Relaxed structures from a DFT study of these cases:
- MoCl5 adsorbed on a full inhibitor layer of octylphosphonic acid (bound by OctPO3H2 + OH* → PC8H18O3* + H2O; 4.1 per nm²) on amorphous SiO2 with 4.1 OH per nm²
- the reaction [C8H17O3P]H* + MoCl5 → [C8H17O3P]MoCl4* + HCl at a full inhibitor layer of octylphosphonic acid (bound by OctPO3H2 + OH* → PC8H18O3* + H2O; 4.1 per nm²) on amorphous SiO2 with 4.1 OH per nm²
- MoCl5 adsorbed on a full inhibitor layer of octylphosphonic acid (bound by OctPO3H2 + OH* → PC8H18O3* + H2O; 4.1 per nm²), less one molecule per cell, on amorphous SiO2 with 4.1 OH per nm²
- the reaction O-H* + MoCl5 → O-MoCl4* + HCl at a full inhibitor layer of octylphosphonic acid (bound by OctPO3H2 + OH* → PC8H18O3* + H2O; 4.1 per nm²), less one molecule per cell, on amorphous SiO2 with 4.1 OH per nm²
- the reaction [C8H17O3P]H* + MoCl5 → [C8H17O3P]MoCl4* + HCl at a full inhibitor layer of octylphosphonic acid (bound by OctPO3H2 + OH* → PC8H18O3* + H2O; 4.1 per nm²), less one molecule per cell, on amorphous SiO2 with 4.1 OH per nm²

They can include metastable forms and reference structures, such as a clean host or a free molecule. Learned potentials proposed many of the starting structures, and made any amorphous part.

A slab (C40Cl5H97MoO70P5Si29, net moment 1 μB), relaxed in r2SCAN+rVV10 with the first 34 atoms held:
247
Lattice="12.0481 0 0 -0.1842 12.0409 0 0 0 35" pbc="T T F"
H 6.495 8.504 6
H 1.397 2.37 6.221
H 5.891 4.253 6.189
H 11.44 11.547 6.236
O 0.269 11.591 6.618
O 0.771 2.226 6.933
O 8.161 3.645 7.092
H 10.633 4.226 7.212
Si 6.606 3.958 7.436
Si 6.571 8.685 7.449
Si 0.771 0.764 7.654
O 7.192 10.182 7.743
H 2.94 4.14 7.884
Si 9.444 3.98 8.027
O 5.941 2.668 8.147
O 7.549 7.546 8.092
O 5.076 8.57 8.086
O 2.237 0.405 8.21
O 6.488 5.182 8.481
O 9.145 0.083 8.704
O 11.695 0.874 8.784
O 9.067 5.368 8.81
O 3.884 10.753 8.875
O 9.703 2.679 8.951
Si 7.654 6.183 8.968
Si 7.948 10.878 9.001
Si 3.326 0.06 9.346
Si 10.2 1.178 9.301
Si 4.285 9.267 9.312
O 8.806 9.659 9.647
O 2.968 8.441 9.835
O 6.863 11.426 10.101
O 5.329 9.28 10.562
O 2.308 11.819 10.685
Si 2.996 4.289 9.327
O 2.959 5.882 9.474
O 4.472 1.169 9.666
Si 5.362 2.527 9.684
O 4.375 3.759 9.979
O 1.792 3.553 10.127
O 7.33 6.434 10.538
Si 2.84 7.024 10.578
O 10.277 1.065 10.906
O 6.478 2.653 10.889
Si 9.212 9.467 11.204
O 1.396 6.846 11.293
O 10.716 9.968 11.423
O 11.7 3.223 11.498
Si 1.267 3.296 11.641
O 4.141 7.016 11.561
O 8.992 7.97 11.739
Si 7.107 11.46 11.699
O 9.003 3.165 11.761
Si 10.412 2.346 11.9
Si 4.949 8.395 11.906
Si 7.649 7.083 11.983
Si 2.001 0.297 12.129
O 7.816 0.865 12.149
Si 7.571 2.461 12.086
O 8.247 10.409 12.085
O 1.957 1.928 12.218
O 0.305 11.837 12.286
O 6.396 8.012 12.503
O 1.606 4.586 12.581
Si 1.094 6.123 12.717
Si 11.454 10.586 12.714
O 5.841 11.105 12.651
O 3.899 9.204 12.846
O 7.894 6.042 13.178
O 11.587 6.195 13.211
O 0.31 9.356 13.241
O 2.704 11.587 13.272
O 10.67 1.836 13.397
O 7.279 2.818 13.672
O 1.855 7.117 13.772
O 10.406 11.201 13.799
Si 3.29 10.227 13.946
Si 1.082 8.446 14.333
Si 5.883 11.197 14.277
Si 10.375 0.648 14.45
O 4.011 4.725 14.534
O 6.217 0.687 14.657
Si 11.028 6.603 14.699
Si 7.867 6.363 14.805
O 9.496 6.992 14.752
O 7.162 10.294 14.789
O 8.825 0.871 14.884
Si 7.444 1.709 14.866
H 3.105 4.488 14.864
O 6.189 5.807 14.867
O 2.224 9.445 14.903
O 4.528 10.623 14.908
O -0.087 7.839 15.292
O 7.303 7.866 15.432
H 9.793 9.88 15.373
O 1.559 4.208 15.525
P 4.933 5.367 15.621
H 4.23 7.639 15.608
O 11.383 0.719 15.694
O 11.295 5.334 15.698
P 7.585 9.295 15.904
O 8.308 5.236 15.961
H 11.564 1.592 16.093
H 3.028 6.574 16.317
C 4.099 6.806 16.305
C 9.296 9.548 16.286
O 7.239 2.248 16.405
P 0.385 4.474 16.378
H 9.695 8.558 16.493
O 11.646 3.179 16.799
O 5.21 4.398 16.758
H 11.67 10.72 16.976
H 4.904 2.847 17.08
O 6.697 9.537 17.14
H 10.718 3.449 17.191
H 9.312 11.506 17.232
H 6.536 10.543 17.33
O 4.956 1.887 17.37
O 6.398 11.988 17.385
P 6.438 1.42 17.526
P 8.573 5.093 17.494
H 3.951 9.211 17.485
C 9.591 10.475 17.467
H 6.375 4.733 17.586
H 10.167 6.855 17.64
H 1.148 6.32 17.681
C 4.592 7.173 17.705
H 5.675 7.329 17.687
O 9.481 3.945 17.775
C 11.069 10.399 17.831
C 0.752 5.324 17.908
H 11.336 9.354 18.031
H 8.536 7.416 18.053
O 7.18 4.994 18.184
C 9.255 6.602 18.19
C 3.919 8.427 18.25
H 8.984 10.176 18.33
H 2.711 4.553 18.425
H 11.838 5.468 18.41
H 4.417 6.326 18.375
H 2.854 8.218 18.427
H 9.138 1.851 18.564
H 1.443 11.523 18.615
H 11.328 0.256 18.821
H 1.385 3.482 18.841
C 1.691 4.534 18.823
C 11.406 11.256 19.04
C 7.052 1.975 19.099
H 6.928 3.058 19.141
H 3.708 0.004 19.229
H 5.579 9.275 19.31
C 8.499 1.599 19.411
C 4.549 8.974 19.529
C 0.823 11.182 19.451
H 8.583 0.52 19.571
H 11.226 7.805 19.648
H 1.1 10.133 19.63
C 9.571 6.433 19.681
H 6.368 1.545 19.838
H 10.166 5.525 19.824
H 4.017 9.891 19.79
H 10.775 10.953 19.888
H 5.919 6.5 20.024
H 3.579 1.533 20.086
H 11.028 2.28 20.059
C 3.755 0.462 20.218
C 1.646 5.089 20.24
H 1.961 6.14 20.234
H 8.64 6.278 20.232
H 9.713 8.534 20.157
C 10.326 7.628 20.251
H 1.062 1.012 20.51
H 8.818 3.436 20.452
H 4.773 0.333 20.589
C 8.973 2.366 20.639
H 0.601 5.09 20.574
H 3.664 7.396 20.718
C 4.557 8.035 20.741
C 1.12 12 20.703
C 5.798 7.156 20.892
H 6.69 7.797 20.916
C 10.439 2.136 20.973
H 3.531 4.311 20.95
H 2.161 3.254 21.233
C 2.474 4.306 21.248
Cl 7.1 10.872 21.221
C 2.564 11.9 21.189
H 10.594 1.093 21.275
H 2.804 10.845 21.373
H 8.337 2.106 21.494
H 6.99 4.684 21.472
H 0.245 8.904 21.524
H 0.445 11.674 21.504
H 10.879 4.107 21.703
C 10.741 7.434 21.703
H 4.46 8.633 21.656
H 11.36 6.531 21.78
C 10.973 3.071 22.054
H 2.84 0.364 22.158
H -0.002 2.889 22.19
H 4.809 5.742 22.156
C 5.74 6.314 22.161
C 6.912 5.358 22.329
H 9.851 7.25 22.314
C 11.529 8.618 22.257
H 7.859 5.898 22.415
H 10.863 9.486 22.358
C 2.327 4.86 22.659
H 2.679 5.898 22.67
H 1.26 4.901 22.918
H 5.675 6.981 23.03
Cl 6.004 1.015 23.166
H 6.801 4.743 23.226
H 9.211 3.184 23.299
C 10.279 2.956 23.404
H 4.123 3.967 23.449
Mo 6.713 10.939 23.422
H 0.82 7.457 23.468
C 0.162 8.328 23.592
Cl 7.76 8.889 23.611
H 2.672 3.016 23.693
C 3.06 4.042 23.714
H 10.338 1.919 23.758
H 0.815 9.168 23.859
H 10.876 4.91 24.064
Cl 4.807 10.135 24.225
C 10.883 3.883 24.451
H 10.559 7.258 24.481
H 11.938 3.621 24.594
H 3.171 6.725 24.682
C 11.252 8.063 24.748
Cl 8.308 11.82 24.722
H 10.632 8.952 24.912
C 2.932 4.603 25.13
H 4.674 5.894 25.083
C 3.609 5.955 25.322
H 1.869 4.686 25.386
H 9.107 4.125 25.667
C 10.154 3.833 25.785
H 3.36 3.886 25.837
H 0.52 6.776 25.888
C -0.064 7.69 26.029
H 10.168 2.823 26.201
H 0.63 8.479 26.331
H 3.516 6.299 26.354
H 10.607 4.503 26.519
H 11.292 7.52 26.856

A slab (C40H97O70P5Si29), relaxed in r2SCAN+rVV10 with the first 34 atoms held:
241
Lattice="12.0481 0 0 -0.1842 12.0409 0 0 0 35" pbc="T T F"
H 6.495 8.504 6
H 1.397 2.37 6.221
H 5.891 4.253 6.189
H 11.44 11.547 6.236
O 0.269 11.591 6.618
O 0.771 2.226 6.933
O 8.161 3.645 7.092
H 10.633 4.226 7.212
Si 6.606 3.958 7.436
Si 6.571 8.685 7.449
Si 0.771 0.764 7.654
O 7.192 10.182 7.743
H 2.94 4.14 7.884
Si 9.444 3.98 8.027
O 5.941 2.668 8.147
O 7.549 7.546 8.092
O 5.076 8.57 8.086
O 2.237 0.405 8.21
O 6.488 5.182 8.481
O 9.145 0.083 8.704
O 11.695 0.874 8.784
O 9.067 5.368 8.81
O 3.884 10.753 8.875
O 9.703 2.679 8.951
Si 7.654 6.183 8.968
Si 7.948 10.878 9.001
Si 3.326 0.06 9.346
Si 10.2 1.178 9.301
Si 4.285 9.267 9.312
O 8.806 9.659 9.647
O 2.968 8.441 9.835
O 6.863 11.426 10.101
O 5.329 9.28 10.562
O 2.308 11.819 10.685
Si 2.996 4.289 9.327
O 2.958 5.882 9.473
O 4.472 1.169 9.665
Si 5.361 2.527 9.683
O 4.374 3.759 9.978
O 1.792 3.55 10.125
O 7.331 6.434 10.539
Si 2.84 7.024 10.577
O 10.276 1.067 10.906
O 6.476 2.652 10.889
Si 9.213 9.466 11.204
O 1.395 6.848 11.29
O 10.718 9.964 11.425
O 11.699 3.227 11.495
Si 1.266 3.295 11.639
O 4.141 7.015 11.56
O 8.99 7.97 11.741
Si 7.109 11.46 11.699
O 8.999 3.167 11.757
Si 10.41 2.351 11.896
Si 4.948 8.395 11.906
Si 7.647 7.083 11.985
Si 2 0.296 12.13
Si 7.569 2.462 12.085
O 8.252 10.412 12.084
O 7.813 0.865 12.15
O 1.953 1.926 12.218
O 0.305 11.833 12.287
O 6.395 8.012 12.504
O 1.608 4.586 12.578
Si 1.095 6.123 12.714
Si 11.45 10.587 12.717
O 5.845 11.097 12.652
O 3.896 9.203 12.844
O 7.891 6.044 13.183
O 11.588 6.193 13.208
O 0.297 9.356 13.255
O 2.704 11.586 13.273
O 10.665 1.844 13.394
O 7.275 2.82 13.671
O 1.856 7.117 13.768
O 10.399 11.21 13.795
Si 3.29 10.225 13.946
Si 1.081 8.443 14.337
Si 5.887 11.191 14.277
Si 10.373 0.657 14.447
O 6.219 0.684 14.648
O 4.002 4.761 14.558
Si 11.032 6.593 14.699
Si 7.871 6.361 14.811
O 9.501 6.984 14.756
O 7.167 10.294 14.795
O 8.825 0.885 14.892
Si 7.439 1.712 14.866
H 3.099 4.51 14.889
O 6.19 5.817 14.882
O 2.223 9.444 14.903
O 4.53 10.619 14.907
O -0.08 7.824 15.299
H 9.807 9.853 15.347
O 7.316 7.867 15.445
O 1.557 4.18 15.516
P 4.933 5.392 15.643
H 4.258 7.673 15.636
O 11.39 0.728 15.683
O 11.297 5.314 15.688
P 7.601 9.299 15.91
O 8.313 5.218 15.952
H 11.569 1.599 16.088
H 3.043 6.62 16.338
C 4.117 6.84 16.331
C 9.318 9.547 16.273
O 7.215 2.249 16.403
P 0.388 4.458 16.372
H 9.712 8.559 16.499
O 11.648 3.171 16.811
O 5.203 4.419 16.778
H 11.714 10.703 16.907
H 4.87 2.862 17.059
H 10.715 3.435 17.2
O 6.725 9.547 17.153
H 9.356 11.526 17.173
O 4.911 1.895 17.326
H 6.543 10.551 17.333
C 9.633 10.499 17.427
O 6.349 11.994 17.375
P 6.39 1.427 17.51
P 8.581 5.072 17.484
H 3.934 9.234 17.506
H 6.378 4.75 17.596
H 1.164 6.316 17.649
H 10.209 6.803 17.595
C 4.602 7.207 17.735
H 5.683 7.375 17.721
O 9.461 3.902 17.768
C 11.116 10.427 17.781
C 0.769 5.324 17.89
H 8.593 7.397 18.008
H 11.375 9.39 18.029
O 7.191 5.012 18.184
C 9.299 6.575 18.158
C 3.906 8.452 18.273
H 9.035 10.223 18.303
H 2.729 4.544 18.389
H 11.861 5.474 18.401
H 4.432 6.357 18.403
H 2.841 8.225 18.434
H 9.053 1.717 18.622
H 1.526 11.563 18.603
H 11.416 0.332 18.666
H 1.399 3.491 18.839
C 1.715 4.54 18.802
C 11.46 11.338 18.947
C 6.965 1.991 19.095
H 6.885 3.079 19.109
H 3.838 0.051 19.444
H 5.513 9.383 19.36
C 0.86 11.247 19.413
C 8.384 1.561 19.472
C 9.623 6.435 19.649
H 11.38 7.672 19.574
C 4.498 9.023 19.562
H 1.108 10.197 19.624
H 8.4 0.492 19.708
H 6.231 1.607 19.809
H 10.161 5.496 19.821
H 3.912 9.908 19.817
H 10.8 11.1 19.794
H 9.922 8.542 20.01
H 10.937 2.129 20.089
H 5.959 6.605 20.061
C 1.693 5.115 20.21
H 2.038 6.157 20.189
H 8.69 6.359 20.214
C 10.46 7.598 20.168
H 3.673 1.555 20.339
C 3.799 0.474 20.45
H 1.107 1.096 20.443
H 8.809 3.444 20.386
H 0.651 5.152 20.549
C 8.893 2.384 20.65
C 1.288 0.037 20.67
H 3.671 7.41 20.747
C 4.536 8.085 20.774
H 4.768 0.292 20.92
H 3.559 4.302 20.936
C 5.811 7.257 20.929
C 10.34 2.08 21.006
H 6.676 7.935 20.951
H 2.163 3.275 21.207
C 2.499 4.32 21.225
C 2.489 11.922 21.288
H 10.424 1.048 21.368
H 0.492 8.731 21.405
H 0.351 11.798 21.418
H 8.241 2.225 21.516
H 7.134 4.853 21.508
H 2.678 10.856 21.467
H 10.955 4.047 21.612
C 10.832 7.456 21.637
H 4.414 8.681 21.687
H 11.343 6.496 21.785
C 10.944 3.033 22.033
C 11.737 8.577 22.136
H 11.994 2.761 22.198
H 4.894 5.785 22.184
C 5.792 6.411 22.197
H 9.918 7.409 22.238
H 11.172 9.518 22.168
H 2.678 0.356 22.275
C 7.014 5.52 22.366
H 7.93 6.11 22.454
C 2.347 4.873 22.635
H 2.737 5.897 22.66
H 1.278 4.951 22.871
H 5.685 7.068 23.067
H 9.209 3.458 23.244
H 6.936 4.9 23.263
C 10.227 3.076 23.377
H 0.924 7.39 23.428
H 4.09 3.917 23.468
C 0.314 8.299 23.5
H 2.6 3.012 23.659
C 3.022 4.023 23.702
H 10.127 2.058 23.773
H 1.006 9.11 23.756
H 11.107 4.946 23.961
C 10.957 3.947 24.392
H 10.659 7.321 24.395
H 11.96 3.537 24.555
C 11.36 8.128 24.636
H 3.222 6.688 24.707
H 10.758 9.039 24.728
C 2.867 4.575 25.118
H 4.669 5.78 25.14
H 1.8 4.71 25.332
C 3.602 5.891 25.349
H 9.242 4.522 25.585
C 10.228 4.07 25.721
H 3.228 3.832 25.835
H 0.57 6.889 25.889
C -0.006 7.816 25.961
H 10.081 3.09 26.179
H 0.689 8.61 26.243
H 10.783 4.69 26.428
H 3.496 6.226 26.382
H 11.32 7.698 26.771

A slab (C40H97O70P5Si29), relaxed in r2SCAN+rVV10 with the first 34 atoms held:
241
Lattice="12.0481 0 0 -0.1842 12.0409 0 0 0 35" pbc="T T F"
H 6.495 8.504 6
H 1.397 2.37 6.221
H 5.891 4.253 6.189
H 11.44 11.547 6.236
O 0.269 11.591 6.618
O 0.771 2.226 6.933
O 8.161 3.645 7.092
H 10.633 4.226 7.212
Si 6.606 3.958 7.436
Si 6.571 8.685 7.449
Si 0.771 0.764 7.654
O 7.192 10.182 7.743
H 2.94 4.14 7.884
Si 9.444 3.98 8.027
O 5.941 2.668 8.147
O 7.549 7.546 8.092
O 5.076 8.57 8.086
O 2.237 0.405 8.21
O 6.488 5.182 8.481
O 9.145 0.083 8.704
O 11.695 0.874 8.784
O 9.067 5.368 8.81
O 3.884 10.753 8.875
O 9.703 2.679 8.951
Si 7.654 6.183 8.968
Si 7.948 10.878 9.001
Si 3.326 0.06 9.346
Si 10.2 1.178 9.301
Si 4.285 9.267 9.312
O 8.806 9.659 9.647
O 2.968 8.441 9.835
O 6.863 11.426 10.101
O 5.329 9.28 10.562
O 2.308 11.819 10.685
Si 2.992 4.294 9.326
O 2.952 5.886 9.478
O 4.469 1.17 9.665
Si 5.356 2.529 9.678
O 4.371 3.762 9.976
O 1.789 3.556 10.123
O 7.352 6.427 10.554
Si 2.834 7.027 10.584
O 10.282 1.075 10.906
O 6.474 2.657 10.876
Si 9.227 9.467 11.197
O 1.39 6.846 11.302
O 10.739 9.959 11.391
O 11.7 3.245 11.495
Si 1.268 3.306 11.639
O 4.138 7.019 11.563
O 8.996 3.174 11.738
O 9.002 7.977 11.745
Si 7.116 11.453 11.699
Si 10.41 2.367 11.887
Si 4.949 8.398 11.907
Si 7.661 7.089 12.003
Si 2.006 0.307 12.127
O 7.808 0.868 12.14
Si 7.568 2.464 12.066
O 8.272 10.418 12.077
O 1.955 1.936 12.214
O 0.315 11.839 12.284
O 6.395 8.011 12.507
O 1.623 4.59 12.581
Si 1.11 6.125 12.734
Si 11.45 10.592 12.69
O 5.867 11.057 12.657
O 3.895 9.212 12.839
O 7.932 6.104 13.244
O 11.616 6.172 13.277
O 0.285 9.362 13.257
O 2.719 11.608 13.268
O 10.657 1.868 13.388
O 7.266 2.832 13.646
O 10.365 11.224 13.721
O 1.877 7.142 13.763
Si 3.296 10.243 13.937
Si 1.097 8.463 14.33
Si 5.895 11.169 14.283
Si 10.36 0.653 14.407
O 6.22 0.677 14.591
O 4.018 4.938 14.589
Si 7.423 1.713 14.827
Si 11.081 6.604 14.769
O 9.554 7.007 14.838
O 7.137 10.243 14.829
O 8.816 0.894 14.875
H 3.127 4.646 14.922
O 6.234 5.923 14.949
Si 7.93 6.403 14.881
O 2.226 9.474 14.895
O 4.528 10.622 14.909
O -0.033 7.849 15.323
H 9.88 9.669 15.273
O 1.607 4.252 15.521
O 11.383 0.674 15.639
H 4.349 7.799 15.612
O 7.446 7.89 15.643
P 4.955 5.528 15.689
O 11.354 5.365 15.804
H 11.61 1.548 16.017
O 8.343 5.184 15.957
P 7.676 9.36 15.998
C 9.356 9.883 16.202
H 9.238 10.973 16.257
O 7.163 2.256 16.354
P 0.426 4.416 16.391
H 3.123 6.843 16.417
C 4.204 7.016 16.361
H -0.072 10.212 16.53
O 11.672 3.095 16.653
O 5.177 4.535 16.816
H 10.718 3.315 17.05
O 6.152 12.013 17.246
H 5.006 3.023 17.292
H 10.427 8.371 17.287
O 6.881 9.658 17.28
C 10.175 9.422 17.402
H 6.587 10.659 17.367
P 6.463 1.43 17.533
P 8.606 4.868 17.463
C 11.462 10.234 17.496
O 9.473 3.661 17.62
H 6.379 4.664 17.587
O 5.071 2.109 17.702
H 10.273 6.503 17.746
C 4.751 7.446 17.733
H 11.214 11.285 17.659
H 5.823 7.234 17.804
H 4.661 8.533 17.813
H 2.196 10.536 17.765
H 1.215 6.063 17.919
H 9.306 1.248 18
C 0.782 5.062 18.017
O 7.232 4.73 18.176
H 8.682 7.136 18.169
C 9.348 6.274 18.275
H 9.597 9.524 18.328
H 2.689 4.117 18.394
H 0.651 8.713 18.388
H 11.868 5.173 18.526
C 0.361 9.755 18.582
C 1.616 10.615 18.693
H 1.307 3.112 18.783
C 1.688 4.139 18.834
H 4.054 5.721 18.823
H 2.953 7.088 18.808
H 1.32 11.666 18.777
C 8.802 0.974 18.931
C 4.01 6.811 18.902
H 8.478 11.928 18.917
H 11.53 1.218 19.043
C 7.443 1.67 19
H 4.35 10.894 19.033
H 7.558 2.739 19.171
H 3.247 0.94 19.575
H 11.891 9.747 19.551
H 11.389 7.251 19.728
H 6.84 1.266 19.82
C 9.648 6.005 19.753
H 2.692 9.14 19.806
H 10.864 11.77 19.833
H 10.171 5.047 19.852
C 2.487 10.213 19.877
C 11.097 0.816 19.968
C 3.806 10.974 19.981
C 9.687 1.368 20.108
H 6.488 6.356 20.111
H 9.733 2.462 20.161
H 4.849 8.296 20.22
C 3.803 0.399 20.343
C 1.746 4.579 20.29
H 2.016 5.64 20.346
H 8.709 5.896 20.301
C 4.526 7.25 20.274
H 9.955 8.064 20.31
C 10.501 7.114 20.356
H 4.756 0.917 20.464
H 3.712 3.802 20.697
H 0.738 4.501 20.717
H 4.434 10.497 20.742
H 1.004 0.885 20.842
C 5.664 6.404 20.832
H 1.916 10.35 20.807
H 9.226 1.024 21.041
H 5.317 5.37 20.954
H 3.703 7.23 20.999
C 12.024 1.119 21.139
H 2.409 2.708 21.103
C 2.708 3.76 21.135
H 3.261 0.493 21.288
H 12.006 2.195 21.358
H 0.641 8.079 21.497
H 11.443 5.871 21.836
C 10.955 6.853 21.786
H 6.659 7.9 22.02
H 7.948 5.716 22.227
C 6.167 6.93 22.172
H 11.475 11.306 22.155
C -0.116 7.919 22.274
C 11.704 0.333 22.405
H 10.085 6.796 22.448
H 11.402 8.875 22.38
C 2.75 4.226 22.583
H 3.09 5.269 22.614
H 10.71 0.601 22.782
H 5.308 7.129 22.826
C 7.121 5.986 22.893
H 1.728 4.227 22.987
H 1.675 0.269 23.128
H 4.673 3.435 23.141
H 6.598 5.048 23.11
H 3.341 2.311 23.339
H 1.17 6.657 23.442
C 0.684 0.54 23.51
C 3.63 3.36 23.475
C 0.587 7.576 23.583
H 0.737 1.606 23.762
H 1.315 8.363 23.816
H 8.246 7.491 23.976
C 7.678 6.58 24.179
H 0.171 10.697 24.529
H 11 6.581 24.572
H 8.342 5.883 24.695
H 3.442 5.888 24.783
C 11.704 7.394 24.775
C 0.195 11.766 24.76
H 6.873 6.847 24.869
H 11.096 8.298 24.901
C 3.538 3.716 24.957
H 5.073 5.244 24.965
H 11.268 12.034 25.175
H 2.496 3.611 25.281
C 4.035 5.119 25.283
H 4.113 2.987 25.537
H 0.944 11.922 25.538
H 1.009 6.183 25.956
C 0.418 7.096 26.059
H 1.109 7.907 26.301
H 3.99 5.318 26.355
H 11.794 6.965 26.909

A slab (C40H97O70P5Si29), relaxed in r2SCAN+rVV10 with the first 34 atoms held:
241
Lattice="12.0481 0 0 -0.1842 12.0409 0 0 0 35" pbc="T T F"
H 6.495 8.504 6
H 1.397 2.37 6.221
H 5.891 4.253 6.189
H 11.44 11.547 6.236
O 0.269 11.591 6.618
O 0.771 2.226 6.933
O 8.161 3.645 7.092
H 10.633 4.226 7.212
Si 6.606 3.958 7.436
Si 6.571 8.685 7.449
Si 0.771 0.764 7.654
O 7.192 10.182 7.743
H 2.94 4.14 7.884
Si 9.444 3.98 8.027
O 5.941 2.668 8.147
O 7.549 7.546 8.092
O 5.076 8.57 8.086
O 2.237 0.405 8.21
O 6.488 5.182 8.481
O 9.145 0.083 8.704
O 11.695 0.874 8.784
O 9.067 5.368 8.81
O 3.884 10.753 8.875
O 9.703 2.679 8.951
Si 7.654 6.183 8.968
Si 7.948 10.878 9.001
Si 3.326 0.06 9.346
Si 10.2 1.178 9.301
Si 4.285 9.267 9.312
O 8.806 9.659 9.647
O 2.968 8.441 9.835
O 6.863 11.426 10.101
O 5.329 9.28 10.562
O 2.308 11.819 10.685
Si 2.99 4.292 9.327
O 2.937 5.883 9.483
O 4.469 1.171 9.665
Si 5.357 2.531 9.68
O 4.371 3.764 9.976
O 1.789 3.544 10.121
O 7.352 6.424 10.551
Si 2.826 7.028 10.587
O 10.286 1.075 10.908
O 6.48 2.66 10.876
Si 9.218 9.472 11.202
O 1.385 6.849 11.313
O 10.724 9.973 11.411
O 11.707 3.238 11.513
Si 1.275 3.302 11.641
O 4.134 7.016 11.56
O 8.999 7.979 11.746
Si 7.11 11.465 11.695
O 9.007 3.171 11.751
Si 10.417 2.357 11.903
Si 4.95 8.392 11.904
Si 7.664 7.081 12.001
Si 2.005 0.303 12.128
O 7.814 0.873 12.144
Si 7.573 2.47 12.07
O 8.252 10.416 12.079
O 1.961 1.932 12.218
O 0.313 11.839 12.295
O 6.394 7.998 12.505
O 1.64 4.59 12.574
O 5.834 11.097 12.624
Si 1.117 6.121 12.748
Si 11.442 10.598 12.711
O 3.902 9.206 12.843
O 7.942 6.081 13.228
O 11.632 6.146 13.314
O 0.276 9.363 13.268
O 2.72 11.601 13.265
O 10.665 1.857 13.407
O 7.266 2.844 13.648
O 1.882 7.149 13.767
O 10.366 11.23 13.753
Si 3.297 10.239 13.936
Si 5.876 11.2 14.248
Si 1.096 8.466 14.337
Si 10.348 0.658 14.441
O 4.04 4.898 14.44
O 6.197 0.701 14.581
O 7.147 10.285 14.742
Si 7.408 1.726 14.833
H 3.142 4.625 14.757
Si 11.082 6.605 14.793
O 9.558 7.019 14.804
O 8.799 0.906 14.884
O 6.262 5.842 14.935
Si 7.941 6.397 14.862
O 2.229 9.475 14.897
O 4.532 10.629 14.901
O -0.028 7.853 15.338
H 9.88 9.482 15.27
O 1.582 4.331 15.476
O 7.395 7.9 15.492
P 4.946 5.439 15.595
H 4.261 7.716 15.596
O 11.339 0.666 15.705
O 11.318 5.388 15.867
P 7.638 9.355 15.887
O 8.386 5.296 16.042
H 11.592 1.526 16.089
C 9.33 9.795 16.155
H 9.323 10.888 16.168
C 4.157 6.889 16.306
O 7.12 2.268 16.357
P 0.45 4.484 16.412
H 3.086 6.663 16.367
O 5.112 4.399 16.686
O 11.754 3.15 16.761
H 4.823 2.851 17.106
H 10.766 3.319 17.079
O 6.79 9.604 17.143
O 6.282 11.991 17.238
H 11.056 9.263 17.271
H 6.557 10.614 17.282
C 9.979 9.289 17.443
P 6.378 1.414 17.487
O 4.899 1.915 17.451
O 9.407 3.528 17.498
H 6.321 4.516 17.467
P 8.56 4.762 17.493
H 3.846 9.229 17.534
H 5.782 7.483 17.589
H 9.682 8.258 17.641
C 4.716 7.262 17.678
H 1.116 6.294 17.802
H 3.017 4.692 17.959
C 0.926 5.228 17.974
O 7.138 4.597 18.099
H 10.262 6.245 18.322
H 4.636 6.395 18.339
C 3.998 8.461 18.299
H 10.095 11.171 18.453
H 1.981 3.465 18.649
C 2.144 4.548 18.601
H 0.064 5.159 18.649
C 9.262 5.95 18.649
H 2.994 8.144 18.613
C 9.665 10.178 18.641
H 8.631 6.843 18.681
H 8.583 10.316 18.72
H 8.154 2.029 18.922
C 7.097 1.802 19.081
H 5.581 9.677 19.08
H -0.058 8.588 19.335
H 6.631 2.719 19.446
C 4.749 9.092 19.475
H 0.145 10.308 19.593
H 7.369 11.86 19.79
H 9.721 4.267 19.914
H 5.88 0.258 20.007
C 2.423 5.081 19.999
C 9.301 5.27 20.03
H 2.484 6.178 19.969
H 5.893 7.334 19.993
C 11.701 9.415 19.997
C 10.191 9.626 19.959
H 4.092 9.807 19.981
C 6.9 0.648 20.074
H 4.572 4.93 20.098
H 0.125 0.575 20.159
H 9.677 8.685 20.177
H 9.651 0.645 20.342
H 8.27 5.129 20.374
H 3.735 3.441 20.492
C 5.321 8.12 20.501
C 3.698 4.53 20.626
H 1.569 4.847 20.649
H 1.532 2.552 20.844
H 11.151 6.049 20.813
H 2.129 8.47 20.759
H 9.914 10.314 20.763
H 7.036 9.337 20.927
H 11.032 2.626 20.97
H 4.513 7.608 21.04
H 2.38 1.031 21.118
C 10.094 6.001 21.106
H 2.036 10.187 21.083
C 0.208 0.881 21.208
H 8.495 2.73 21.177
H 9.753 7.036 21.199
C 9.718 0.973 21.386
C 1.516 1.627 21.423
C 0.193 9.145 21.398
C 7.167 1.07 21.521
C 6.248 8.816 21.49
C 1.713 9.207 21.456
C 11.035 1.713 21.579
C 8.49 1.797 21.75
H 6.349 1.72 21.848
H 11.895 8.168 21.752
H 0.024 11.998 21.796
H 7.388 7.055 21.929
H 9.725 0.058 21.993
H 5.7 9.598 22.032
C 3.789 4.862 22.11
H 11.823 9.881 22.096
H 7.125 0.176 22.155
H 5.932 4.989 22.242
H 10.135 4.241 22.342
H 3.623 5.938 22.252
H 1.648 1.895 22.475
C 9.937 5.311 22.458
C 6.896 7.862 22.485
H 11.123 2.043 22.623
H 5.285 3.399 22.598
H 2.965 4.361 22.635
H 0.661 6.153 22.556
H 8.554 2.096 22.802
C 5.11 4.47 22.752
H 8.886 5.389 22.757
C 2.282 8.975 22.847
H 8.725 8.979 22.816
H 3.373 9.037 22.85
H 0.384 4.501 23.067
H 6.116 7.381 23.086
H 2.004 7.99 23.227
C 0.265 5.548 23.379
C 7.906 8.543 23.397
C 10.828 5.85 23.572
H 1.904 9.719 23.555
H 10.692 6.934 23.672
H 7.439 9.352 23.965
H 8.342 7.843 24.112
C 5.163 4.773 24.244
H 7.305 5.052 24.413
H 4.927 5.831 24.407
H 2.156 5.871 24.367
H 10.494 5.414 24.52
C 1.099 5.79 24.638
H 6.774 3.397 24.708
H 4.373 4.207 24.752
C 6.514 4.447 24.865
H 0.822 6.758 25.072
H 1.27 3.728 25.273
C 0.944 4.689 25.68
H 6.523 4.637 25.94
H 11.955 4.575 26.001
H 1.542 4.894 26.57
